Task: estimate the r2SCAN+rVV10 result for amorphous germanium-selenium-sulfur (42 at.% Ge, 18 at.% Se and 40 at.% S) (remark: a learned potential made the glass).
Answer: density 3.714 g/cm³, Young's modulus 25.6 GPa, mean coordination 2.79, mean bond length 2.334 Å and formation energy -0.204 eV/atom

Task: estimate the r2SCAN with HSE06's shift result for amorphous Ta$_{17.2}$Al$_{6.9}$Ba$_{6.2}$Y$_{4.1}$O$_{65.6}$ (remark: a learned potential made the glass).
Answer: theoretical Tauc gap 5.02 eV and refractive index at 633 nm 1.945

Task: estimate the DFT (r2SCAN) result for amorphous Ge52Ta30Hf18 oxide (remark: a learned potential made the glass).
Answer: static dielectric constant 10.6

Q: What does r2SCAN+rVV10 give for amorphous germanium-phosphorus-tellurium-selenium (38 at.% Ge, 11 at.% P, 39 at.% Te and 12 at.% Se) (remark: a learned potential made the glass)?
A: The density is 5.076 g/cm³, the Young's modulus is 27.6 GPa, the mean coordination is 2.89, the mean bond length is 2.570 Å and the formation energy is 0.0312 eV/atom.

Task: estimate the r2SCAN with HSE06's shift result for amorphous IGTO (In:Sn:Ga = 75:13:12) (remark: a learned potential made the glass).
Answer: refractive index at 633 nm 2.106

Q: What does r2SCAN with HSE06's shift give for amorphous 19.7B2O3·38.2SiO2·34.4MgO·7.6Al2O3 (remark: a learned potential made the glass)?
A: The theoretical Tauc gap is 6.56 eV and the refractive index at 633 nm is 1.548.

Q: What does r2SCAN with HSE06's shift give for amorphous In$_{13.7}$Zn$_{13.7}$Ga$_{8.3}$Si$_{5.8}$O$_{58.4}$ (remark: a learned potential made the glass)?
A: The refractive index at 633 nm is 1.944.

Q: What does r2SCAN with HSE06's shift give for amorphous germanium-antimony-tellurium-selenium (24 at.% Ge, 15 at.% Sb, 21 at.% Te and 40 at.% Se) (remark: a learned potential made the glass; this method failed a lab check: Tauc gap, between like materials)?
A: The theoretical Tauc gap is 1.03 eV.

Q: What does DFT (r2SCAN) give for amorphous Al$_{22.8}$Sr$_{12.8}$Si$_{5.8}$O$_{58.6}$ (remark: a learned potential made the glass)?
A: The formation energy is -3.175 eV/atom.

Q: What does r2SCAN with HSE06's shift give for amorphous arsenic-selenium (14 at.% As and 86 at.% Se) (remark: a learned potential made the glass)?
A: The refractive index at 1550 nm is 2.676.

Task: estimate the DFT (r2SCAN) result for amorphous In$_{34.8}$Ga$_{2.4}$Si$_{2.4}$O$_{60.5}$ (remark: a learned potential made the glass).
Answer: static dielectric constant 15.1

Q: What does DFT (r2SCAN) give for amorphous IGTO (Sn:Ga:In = 55:25:20) (remark: a learned potential made the glass)?
A: The static dielectric constant is 13.7.

Q: What does r2SCAN with HSE06's shift give for amorphous Ta$_{20.9}$Te$_{9}$O$_{70.1}$ (remark: a learned potential made the glass)?
A: The theoretical Tauc gap is 4.26 eV and the refractive index at 633 nm is 2.115.

Q: What does r2SCAN with HSE06's shift give for amorphous Hf64Si29Al7 oxide (remark: a learned potential made the glass)?
A: The theoretical Tauc gap is 5.80 eV and the refractive index at 633 nm is 1.920.

Task: estimate the r2SCAN with HSE06's shift result for amorphous Ta$_{19.3}$Si$_{5.7}$Ti$_{5.1}$O$_{69.9}$ (remark: a learned potential made the glass).
Answer: theoretical Tauc gap 4.58 eV and refractive index at 633 nm 2.011

Q: What does r2SCAN+rVV10 give for amorphous Zr68Al17Si15 oxide (remark: a learned potential made the glass)?
A: The density is 4.784 g/cm³, the Young's modulus is 131 GPa, the mean coordination of the cations is 5.86, the mean bond length is 2.040 Å and the formation energy is -3.47 eV/atom.

Task: estimate the r2SCAN with HSE06's shift result for amorphous Sn$_{23.4}$W$_{5.3}$Mg$_{4.3}$O$_{67}$ (remark: a learned potential made the glass).
Answer: theoretical Tauc gap 3.25 eV and refractive index at 633 nm 2.019

Q: What does DFT (r2SCAN) give for amorphous cobalt-tungsten-boron (70 at.% Co, 8 at.% W and 22 at.% B) (remark: a learned potential made the glass)?
A: The density is 9.650 g/cm³, the mean coordination is 12.1, the mean bond length is 2.420 Å and the formation energy is 0.0662 eV/atom.

Q: What does r2SCAN+rVV10 give for amorphous Si76B24 oxide (remark: a learned potential made the glass)?
A: The density is 2.165 g/cm³, the Young's modulus is 59.4 GPa, the mean coordination of the cations is 3.76, the mean bond length is 1.573 Å and the formation energy is -2.87 eV/atom.

Task: estimate the hybrid DFT (HSE06) result for amorphous Si$_{21.4}$La$_{14.3}$O$_{64.3}$ (remark: a learned potential made the glass).
Answer: theoretical gap with tail states 5.88 eV

Q: What does DFT (r2SCAN) give for amorphous Si$_{12.3}$La$_{4.8}$Te$_{17.1}$O$_{65.9}$ (remark: a learned potential made the glass)?
A: The static dielectric constant is 13.1.

Task: estimate the r2SCAN with HSE06's shift result for amorphous silicon-antimony-tellurium (28 at.% Si, 9 at.% Sb and 63 at.% Te) (remark: a learned potential made the glass; this method failed a lab check: Tauc gap, between like materials).
Answer: theoretical Tauc gap 1.14 eV

Task: estimate the hybrid DFT (HSE06) result for amorphous Ge18S70.5Te11.5 (remark: a learned potential made the glass).
Answer: theoretical gap without tail states 2.65 eV

Task: estimate the r2SCAN with HSE06's shift result for amorphous Nb$_{8}$Te$_{24}$O$_{68}$ (remark: a learned potential made the glass).
Answer: theoretical Tauc gap 3.53 eV and refractive index at 633 nm 2.202

Q: What does r2SCAN+rVV10 give for amorphous (Sn$_{0.5}$Hf$_{0.3}$Si$_{0.2}$)O$_{2}$ (remark: a learned potential made the glass)?
A: The density is 6.596 g/cm³, the Young's modulus is 119 GPa, the mean coordination of the cations is 5.65, the mean bond length is 2.019 Å and the formation energy is -2.53 eV/atom.

Q: What does DFT (r2SCAN) give for amorphous Zr69Hf31 oxynitride with 18% N (remark: a learned potential made the glass)?
A: The static dielectric constant is 24.4.

Task: estimate the r2SCAN+rVV10 result for amorphous Y$_{18.9}$Hf$_{11.3}$Al$_{7.5}$O$_{62.3}$ (remark: a learned potential made the glass).
Answer: density 6.347 g/cm³, Young's modulus 129 GPa, mean coordination of the cations 6.09, mean bond length 2.176 Å and formation energy -3.71 eV/atom

Task: estimate the DFT (r2SCAN) result for amorphous Hf$_{25.3}$Y$_{5.1}$Ti$_{3.8}$O$_{65.8}$ (remark: a learned potential made the glass).
Answer: static dielectric constant 21.0

Task: estimate the DFT (r2SCAN) result for amorphous Mo52Ta26Ti22 (remark: a learned potential made the glass).
Answer: density 10.57 g/cm³, mean coordination 12.9, mean bond length 2.924 Å and formation energy 0.172 eV/atom

Task: estimate the r2SCAN with HSE06's shift result for amorphous Si$_{35.7}$Mg$_{2.7}$O$_{37}$N$_{24.7}$ (remark: a learned potential made the glass).
Answer: theoretical Tauc gap 5.12 eV and refractive index at 633 nm 1.702

Task: estimate the DFT (r2SCAN) result for amorphous Ta$_{24.5}$Al$_{5.7}$O$_{69.8}$ (remark: a learned potential made the glass).
Answer: static dielectric constant 16.4

Q: What does r2SCAN+rVV10 give for amorphous germanium-antimony-selenium-sulfur (36 at.% Ge, 15 at.% Sb, 44 at.% Se and 5 at.% S) (remark: a learned potential made the glass)?
A: The density is 4.838 g/cm³, the Young's modulus is 25.6 GPa, the mean coordination is 2.89, the mean bond length is 2.514 Å and the formation energy is -0.116 eV/atom.